First-principles data

When the reaction Zr(TMEDA)* + 4 F* → Zr vacancy + ZrF4(TMEDA)(g) (TMEDA = tetramethylethylenediamine) at a top Zr atom (originally bonded to 6 F) on β-ZrF4 (100) surface (surface area of 1.54 nm² per cell) is calculated with ωB97M-V//r²SCAN+rVV10 (remark: not checked against measurements), the desorption energy of the etch product is 3.61 eV.
We ran r²SCAN on r²SCAN+rVV10 geometries on reacted AlMe3 (split into C2H6Al (on F and O) and CH3 (on Si)) on amorphous SiO2 with 4.1 F per nm² (coverage 0.69 per nm²) (remark: one small patch, and a learned potential made the glass; the surface is metastable, as it has a lower form; other products may be lower) and found that its shift of the vacuum level by the adsorbate (relative to the adsorbate-free surface) is -0.49 eV.
We ran rev-vdW-DF2 on SiH3Cl on the Si-terminated (021) facet of TiSi2 in the C49 structure (axis convention a < c < b) (remark: this method missed its lab check) and found that its adsorption energy (negative if bound) is -0.41 eV and its formation energy (against SiH4(g), HCl(g) and H2(g)) is -1.16 eV.
We ran r2SCAN on a free-standing 0.84 nm thick (0001) film of VSi2 (vanadium silicide) (space group #180) (4-layer slab at 300 K, current in the [10-10] direction) (remark: not checked against measurements; magnetic here, unlike the bulk, perhaps spuriously) and found that its ballistic conductance per width is 3.13 G₀/nm, its ballistic conductance per cross-sectional area is 0.287 ×10¹⁵ S/m², its ratio to the bulk's ballistic conductance per area is 0.715, its ratio to the bulk's conductivity (at the same constant relaxation time) is 1.10 and its share of the ballistic conductance in the majority spin channel is 35 %.
We ran r²SCAN+rVV10 on HBr adsorbed on bare Ru(0001) (coverage 0.99 per nm², intact) (remark: at best metastable, as a reacted form is lower in r2SCAN+rVV10) and found that its shortest bond from adsorbate Br to surface Ru is 2.63 Å and its largest change in Br-H bond length on adsorption is 0.022 Å.
We ran HISS on Bi on In's site in bixbyite In2O3 (space group Ia-3) (on the In site with 6 O neighbours at a mean 2.19 Å, net spin 0 μB at charge +2 and 1 μB at charge +1, in a metastable form at charge +2) (remark: the host also self-traps holes; such values missed their lab check) and found that its vertical emission energy if radiative (hole capture at charge +1) is 1.09 eV.
We ran CCSD(T) with measured sublimation enthalpies on the reaction Mo(N(CH3)2)4(g) + 2 SiH(CH3)3(g) → Mo(s) + 2 Si(CH3)3(N(CH3)2)(g) + 2 HN(CH3)2(g) and found that its reaction enthalpy at 298 K is -3.08 eV.
When the gas-phase reaction Mo(CO)5 + B(OH)(OSiH3)2 → MoH(OB(OSiH3)2)(CO)5 (second reactant: a molecular model of boron's hydroxyl; surface modeled: silica) is calculated with r²SCAN-D4//ωB97X-D3(BJ) (remark: not checked against measurements; the product's new H bridges the metal and a ligand's carbon), the reaction enthalpy at 298 K is 21.8 kJ/mol.
When an isolated slab with 8 metal-atom layers built from bulk P42/nmc HfO2 in the (112) orientation (indexed with a = 3.6 Å, b = 3.6 Å, c = 5.2 Å, clean slab biaxially strained by -3%) is calculated with r²SCAN+rVV10 (remark: not checked against measurements; it may have no barrier to the lower form; only metastable), the spacing between cation layers 1 and 2 (counted from the surface, mean of both faces) is 1.622 Å, the spacing between cation layers 2 and 3 (counted from the surface, mean of both faces) is 1.949 Å, the spacing between cation layers 3 and 4 (counted from the surface, mean of both faces) is 1.939 Å and the spacing between cation layers 4 and 5 (counted from the surface, mean of both faces) is 1.835 Å.
When CH2CHCHCHO* + O* -> CH2CHCHCO* + OH* on Rh (211) is calculated with rev-vdW-DF2 (remark: not checked against measurements), the reaction energy (each species adsorbed separately) is 0.02 eV.
We ran ωB97M-V/SMD//B3LYP-D4 on Nb–N bond cleavage in NbO(OH)2-NHNbO(OH)2 (a cluster model of an oxidized niobium nitride surface) by HF in aqueous solution (extra explicit waters: 3, etchant: 1 M, path: new group binds to the metal first) (remark: this method missed its lab check; the metal has fewer neighbors than in many solids, so may react far more easily than its film; the metal may hold too few waters; ωB97M-V's barriers on metals are below measured ones; forms with a further bridge, which can be much lower, were left out) and found that its gas-phase electronic part of the Gibbs energy barrier at 25 °C is 45.1 kJ/mol, its continuum solvation part of the Gibbs energy barrier at 25 °C is 5.9 kJ/mol, its zero-point part of the Gibbs energy barrier at 25 °C is -7.6 kJ/mol, its thermal enthalpy part of the Gibbs energy barrier at 25 °C is -0.1 kJ/mol and its entropic (-TΔS) part of the Gibbs energy barrier at 25 °C is -1.0 kJ/mol.
We ran rev-vdW-DF2//r²SCAN+rVV10 on the reaction Ru(C6H6)(chd) → Ru(chd)* + C6H6* (Ru(C6H6)(chd) = (benzene)(1,3-cyclohexadiene)ruthenium) at a full inhibitor layer of butanethiol (bound by BuSH → C4H9S* + ½ H2; 5.6 per nm²) on clean (100) surface of TiN (A = 1.78 nm² per cell) (remark: not checked against measurements; from a constrained structure, not a true saddle; the inhibitors move aside, over an unknown barrier; the reference layer relaxed to a lower form) and found that its transition-state energy (relative to the separated reactants) is 6.20 eV and its shift of the transition-state energy by the inhibitor (inhibited less uninhibited surface, each at its best site) is 6.89 eV.
We ran r2SCAN on an O atom (bonded to 1 In, 1 Ga and 1 Zn; to 1 In, 1 Ga and 2 Zn without the defect; 3.61 Å from the defect) at an O vacancy holding two H (charge 0; as one H on metal and a hydroxyl; the missing O was bonded to 3 In; nearest metals In at 2.0 Å, In at 2.1 Å, In at 2.3 Å, Zn at 3.0 Å and Zn at 3.2 Å) in amorphous-phase InGaZnO4 (remark: not checked against measurements; a learned potential made the glass; it may ionize in a larger cell; includes a lasting rearrangement of the glass; with the core hole its sign may differ) and found that its initial-state O 1s binding-energy shift (relative to its element's mean in the defect-free film) is 0.41 eV and its initial-state O 1s binding-energy shift (relative to the same atom without the defect) is -0.48 eV.
We ran transition-state theory with Eckart tunneling on PBE0-D3(BJ)//ωB97X-D3(BJ) on the gas-phase reaction Ru(cyclo[CHCHCHCHN])(EtCp) + SiH(NH2)3 → RuH(cyclo[CHCHCHCHN]) + Si(NH2)3(cyclo[C(CH2CH3)CHCHCHCH]) (second reactant: a molecular model of a hydride on nitride; surface modeled: silicon nitride) (remark: not checked against measurements; in ωB97M-V at 300 °C it's limited by the products' separation, so only an upper bound; another of the model's groups binds in the highest saddle, which may lie too low) and found that its log10 of the rate constant in cm³ molecule⁻¹ s⁻¹ (100 °C, high-pressure limit) is -56.8, its log10 of the rate constant in cm³ molecule⁻¹ s⁻¹ (200 °C, high-pressure limit) is -46.5, its log10 of the rate constant in cm³ molecule⁻¹ s⁻¹ (300 °C, high-pressure limit) is -39.8 and its log10 of the rate constant in cm³ molecule⁻¹ s⁻¹ (400 °C, high-pressure limit) is -35.0.
When an isolated Ga⁰–Ta⁰ atom pair (lowest potential curve found, separated-atom asymptote set to zero) is calculated with scalar-relativistic PBE0 (remark: not checked against measurements), the interaction energy (0.35 Å apart) is 7910.8 eV, the interaction energy (0.4 Å apart) is 5335.6 eV, the interaction energy (0.45 Å apart) is 3732.8 eV, the interaction energy (0.5 Å apart) is 2681.1 eV, the interaction energy (0.6 Å apart) is 1429.4 eV and the interaction energy (0.7 Å apart) is 778.6 eV.
When an interstitial Ru in organosilicate glass (SiCOH) where methyl groups number one-third of the Si atoms (in charge state +2, E_F = (E_VBM + E_CBM)/2, averaged over the most favourable site per cell) is calculated with HSE06 on r²SCAN geometries (remark: not checked against measurements; the glass is a bond-switching model), the solution energy (against a free Ru atom) is 0.55 eV.